## Al4PAs2Sb (space group Pm), neutral As interstitial, 32-atom cell
PBEsol+D3 results
remark: doubtful: the moment doesn't fit the electron count, so bands are partly filled on this k-mesh
net spin magnetization integrated over the cell: 0.865 Bohr magnetons
max. atomic spin moment ms: 0.391 Bohr magnetons

## ordered Si0.5Ge0.5 (space group Imm2, orthorhombic)
AM05 results
computed HOMO-LUMO energy gap ΔEHL: 0.000 eV

## InAgAu (space group F-43m, cubic), neutral point defect Ag_Au, 24-atom cell, from the pure elements
MACE-MPA-0 (machine-learned potential) results
ΔEf: 0.5 eV

## Li3Mg2, (110) film, about 9 Å thick
PBEsol results
computed electronic band gap: 0.0 eV

## thortveitite-type magnesium pyroarsenate
LDA results
computed largest eigenvalue gap in the neighborhood of the Fermi level: 2.912 eV
computed HOMO-LUMO energy gap ΔEHL: 2.912 eV

## A15 Nb3Ge (space group Pm-3n), neutral Ge vacancy, 32-atom cell
LDA results
remark: doubtful: the average over energy may be far from the value at the Fermi level itself, and can even change the other way
density of states within about 0.4 eV of the Fermi energy: 1.088 states/eV per atom

## ZnCdIn4O8 (space group F-43m)
PBEsol results
birefringence (ne − no): 0.000

## BaMg2P2 (space group P-3m1), Cu substituting for Mg, 1 in 12
r2SCAN results
cell length a: 4.329 Å
cell parameter along the c axis: 7.602 Å
doped-site bond distance d_avg, averaged over the 4 nearest neighbours: 2.536 Å
ΔV_atom/V_atom: -1.456 %

## MgCd2Se3 (space group I-4m2, tetragonal), (100) slab, 4.3 Å film
LDA results
E_vac − E_CBM: 3.9 eV

## NbTi2ZrN4 (space group R3m, rhombohedral), (11-20) slab, 6.1 Å film
PBEsol results
vacuum work function: 3.2 eV

## TiNbSi4 (space group Amm2), (010) surface, 7.0 Å film
PBEsol results
vacuum work function: 4.6 eV

## cubic STO, neutral point defect V_O, 40-atom cell
PBE results
remark: doubtful: the moment doesn't fit the electron count, so bands are partly filled on this k-mesh
net spin magnetization integrated over the cell: 1.244 Bohr magnetons
max. atomic spin moment ms: 0.139 Bohr magnetons